DFT results

HSE gives farringtonite Mg3P2O8 a computed VBM–CBM gap of 7.09 eV.
DD-RSH-CAM with spin-orbit coupling gives Cs2Mg3Te4 (Ibam) a computed minimum direct energy gap less the fundamental gap with the dielectric-dependent range-separated hybrid DD-RSH-CAM of 0.12 eV.